Simulation summary

harmonic transition-state theory on optB88-vdW//rev-vdW-DF2 gives the reaction Rh(acac)3* + O* → Rh(CH3C(O)CHC(CH2)O)(acac)2* + OH* on Rh(100) (acac: acetylacetonate) (remark: the same calculation in rev-vdW-DF2 missed its lab check on barriers) a log10 of the forward rate constant in s⁻¹ at 200 °C, per site at unit coverages of 3.9, a log10 of the forward rate constant in s⁻¹ at 300 °C, per site at unit coverages of 5.4, a log10 of the forward rate constant in s⁻¹ at 400 °C, per site at unit coverages of 6.4 and a base-10 logarithm of the per-site reverse rate constant in s⁻¹ at 300 °C and unit coverages of -9.7. harmonic transition-state theory on optB88-vdW//rev-vdW-DF2 predicts that the reaction Ru(EtCp)(dmpd)* → Ru(EtCp)* + dmpd* on Ru(10-15) precovered with 5.9 CO per nm² (1.69 nm² cell, dmpd: 2,4-dimethylpentadienyl) (remark: the same calculation in rev-vdW-DF2 missed its lab check on clean surfaces' barriers; the barrier may be too high, as the path starts above the reactants' lowest state; only an estimate, as no saddle converged; may be too fast, as any rise to the separated fragments isn't counted) has a log10 of the forward rate constant in s⁻¹ at 200 °C of 9.0, a log10 of the forward rate constant in s⁻¹ at 300 °C of 9.9 and a log10 of the forward rate constant in s⁻¹ at 400 °C of 10.4. harmonic transition-state theory on r2SCAN+rVV10//rev-vdW-DF2 gives the reaction CH* → C* + H* on Ir(111) precovered with 9.7 O per nm² (1.03 nm² cell) (remark: the same calculation in rev-vdW-DF2 missed its lab check on clean surfaces' barriers; the layer rearranges into a higher form than its reference, and a lower one may exist; the barrier may be too high, as the path starts above the reactants' lowest state; the search may have missed a lower arrangement of the layer) a log10 of the forward rate constant in s⁻¹ at 200 °C of -2.3, a log10 of the forward rate constant in s⁻¹ at 300 °C of 0.4, a log10 of the forward rate constant in s⁻¹ at 400 °C of 2.4 and a base-10 logarithm of the per-site reverse rate constant in s⁻¹ at 300 °C and unit coverages of 12.4.